When ScRhNiCd [F-43m] is calculated with r2SCAN meta-GGA, the density ρ is 8.457 g/cm³, the nearest-neighbor distance averaged over all atoms is 2.730 angstrom, the a-axis lattice constant is 6.304 angstrom and the average distance from the Cd site to its 8 nearest neighbors is 2.730 angstrom.
When Ca4CoCuAg2N2 [I4/mmm] is calculated with r2SCAN meta-GGA, the density ρ is 4.729 g/cm³, the nearest-neighbor distance averaged over all atoms is 2.351 angstrom, the a-axis lattice constant is 7.099 angstrom and the average distance from the Ca site to its 2 nearest neighbors is 2.510 angstrom.
We ran r2SCAN meta-GGA on ordered CdS0.5Te0.25Se0.25 [I-4m2] and found that its density ρ is 6.508 g/cm³, its nearest-neighbor distance averaged over all atoms is 2.726 angstrom, its a-axis lattice constant is 5.702 angstrom, its length of lattice vector c is 11.30 angstrom, its avg. distance from Se to its 6 NNs is 2.880 angstrom and its avg. distance from Te to its 6 NNs is 2.906 angstrom.
We ran r2SCAN meta-GGA on BeZn3Se2Te2 [Pmm2] and found that its density ρ is 5.327 g/cm³, its nearest-neighbor distance averaged over all atoms is 2.470 angstrom, its a-axis lattice constant is 4.078 angstrom, its length of lattice vector b is 4.090 angstrom, its length of lattice vector c is 11.55 angstrom and its average distance from the Zn site to its 4 nearest neighbors is 2.538 angstrom.
When ZrV4W [F-43m] is calculated with r2SCAN meta-GGA, the density ρ is 8.735 g/cm³, the nearest-neighbor distance averaged over all atoms is 2.666 angstrom, the a-axis lattice constant is 7.141 angstrom and the average distance from the Zr site to its 16 nearest neighbors is 2.993 angstrom.
We ran r2SCAN meta-GGA on TaNi6Ga [P4/mmm] and found that its density ρ is 10.87 g/cm³, its nearest-neighbor distance averaged over all atoms is 2.520 angstrom, its a-axis lattice constant is 3.598 angstrom, its length of lattice vector c is 7.112 angstrom and its average distance from the Ga site to its 12 nearest neighbors is 2.523 angstrom.
When inverse perovskite Ti3InN (ε_biax = -1% in the (001) plane) is calculated with r2SCAN meta-GGA, the density ρ is 6.136 g/cm³, the nearest-neighbor distance averaged over all atoms is 2.257 angstrom, the minimum first-shell distance around N is 2.070 angstrom, the longest N bond length in the first coordination shell is 2.152 angstrom and the strain along the (001) plane normal is 2.921 %. In experiments on unstrained Ti3InN (cubic, Pm-3m), the density is 6.15 g/cm³ (X-ray density).
When ZrGe2 [Fddd] is calculated with r2SCAN meta-GGA, the density ρ is 7.239 g/cm³, the nearest-neighbor distance averaged over all atoms is 2.733 angstrom, the a-axis lattice constant is 5.257 angstrom, the length of lattice vector b is 9.003 angstrom, the length of lattice vector c is 9.168 angstrom and the average distance from the Ge site to its 10 nearest neighbors is 2.907 angstrom.